Calculated properties

According to PBEsol+SOC, CrS in P63/mmc (on the lattice of CrSe) has a net spin moment of 1.81 Bohr magnetons per atom.
At the HSE06 level, DyCoGa5 in No. 123 shows a net spin moment of 0.73 Bohr magnetons per atom.
According to LDA+U, ZnNiO2 in No. 47 has a net spin moment of 0.00 Bohr magnetons per atom.
According to PBEsol, TiVO3 in No. 221 (remark: not the ground state) has a net spin moment of 0.60 Bohr magnetons per atom.
According to SCAN, MnFeCo3Pt3 in P4mm has a net spin moment of 1.61 Bohr magnetons per atom.
At the PBEsol level, Y3FeMg5 in No. 189 (on the lattice of Y3FeIn5) shows a net spin moment of 0.30 Bohr magnetons per atom.
At the PBEsol level, CoNb in No. 221 shows a net spin moment of 0.85 Bohr magnetons per atom.
At the r2SCAN level, Ru5CoNi2 in No. 139 (at 8 GPa) shows a net spin moment of 0.27 Bohr magnetons per atom.
At the PBE+U level, K3MnSi2O7 in No. 2 shows a net spin moment of 0.31 Bohr magnetons per atom.
According to r2SCAN, Cr2GeN in P63/mmc (on the lattice of Ti2GeN) has a net spin moment of 1.42 Bohr magnetons per atom.
At the r2SCAN level, Ti2Co3Ni2Al3 in No. 99 (+3% uniaxial strain along [100]) shows a net spin moment of 0.32 Bohr magnetons per atom.
At the LDA level, U3Os2NiAl3 in No. 189 shows a net spin moment of 0.39 Bohr magnetons per atom.
According to r2SCAN, CaGdPTe in No. 160 has a net spin moment of 1.75 Bohr magnetons per atom.
At the PBEsol level, CoTiO3 in No. 148 (remark: not the ground state) shows a net spin moment of 0.00 Bohr magnetons per atom.
At the PBEsol level, MoFe2Pt in No. 119 (remark: doubtful) shows a net spin moment of 0.75 Bohr magnetons per atom.
At the PBEsol level, Cr2Fe2PtNi3 in I4mm shows a net spin moment of 0.81 Bohr magnetons per atom.
According to r2SCAN, CaCrO2 in No. 123 (remark: not the ground state) has a net spin moment of 0.81 Bohr magnetons per atom.
At the r2SCAN level, Gd3Pb7 in No. 65 shows a net spin moment of 2.15 Bohr magnetons per atom.
At the r2SCAN level, MnFe2Ga3 in No. 65 shows a net spin moment of 1.30 Bohr magnetons per atom.
According to OFR2, ZrV2S4 in No. 8 has a net spin moment of 0.00 Bohr magnetons per atom.
According to MS-B86bl, TaCoNi2Al4 in P4/mmm has a net spin moment of 0.14 Bohr magnetons per atom.
At the r2SCAN level, Mn23Si6 in No. 225 (at 1.5 GPa) (remark: doubtful) shows a net spin moment of 2.09 Bohr magnetons per atom.
According to r2SCAN, Ti4CoCu8Al3 in P4/mmm (at 8 GPa) has a net spin moment of 0.31 Bohr magnetons per atom.
At the PBE+U level, Eu2NiHg10 in No. 139 shows a net spin moment of 1.11 Bohr magnetons per atom.